Calculated properties

Crystal & Space group & Functional & Computed E$_g$ (direct) [eV] \\
\hline
(NH$_4$)$_2$Cu$_2$P$_6$O$_{18}$·8H$_2$O & P$\bar{1}$ & HSE06 & 4.53 \\